DFT results

PBEsol's harmonic phonons gives Rb3BrCl2 in P4/mmm a zero-point shift of the gap at a fixed lattice of -269 meV and a shift of the gap at 300 K at a fixed lattice of -636 meV.